First-principles data

| Formula | Space group | Functional | Conduction-band effective mass [m₀] |
|---|---|---|---|
| NaO4Se | P-1, #2 | r²SCAN | 1.00 |
| AlGa4In2P7 | Imm2, #44 | r²SCAN | 0.34 |